First-principles data

[DFT-PBEsol] α-cristobalite SiO2(101) surface with 4.9 single silanol groups per nm², band of the antisymmetric Ga-C stretch of CH3 bonded to Ga (one mode per cell) at the reacting site after the step O-H* + GaMe3 → O-GaMe2* + CH4, 1.6 nm² per periodic cell (remark: the product may have lower forms): d_avg of the bonds involved in the stretching mode = 1.941 Å